CaTi₄P₆O₂₄ (R-3, #148) (uniaxial [0001] strain of +2.25%) was studied in AM05, where its computed smallest direct gap equals 2.978 eV.